First-principles data

Formula; Case; Functional; Remark; Result
α-cristobalite SiO₂(101) surface with 4.9 single silanol groups per nm²; Cl atom (bonded to Mo) of intact adsorbed MoCl5, surface coverage 0.61 nm⁻²; r2SCAN+rVV10; -; "Cl-Mo bond distance 2.22 angstrom; z − z(top heavy atom of the adsorbate-free surface) 4.0 angstrom"
bare rutile TiO2(110); "Cl atom (in ClMoO2; bonded to Mo) of reacted MoO2Cl2 (split into ClMoO2 (on O and Ti) and Cl (on Ti)), coverage 0.87 per nm²"; r2SCAN+rVV10; other products may be lower; "Cl-Mo bond distance 2.24 angstrom; z − z(top heavy atom of the adsorbate-free surface) 2.8 angstrom"
clean Co(0001); Cl atom (bonded to Mo, and to 3 Co of the surface) of intact adsorbed MoOCl4, surface coverage 1.19 nm⁻²; r2SCAN+rVV10; at best metastable, as a reacted form is lower; "Cl-Mo bond distance 2.66 angstrom; shortest adsorbate–surface Cl–Co distance 2.37 angstrom; longest Cl–Co bond length to the surface 2.55 angstrom; z − z(top heavy atom of the adsorbate-free surface) 2.0 angstrom"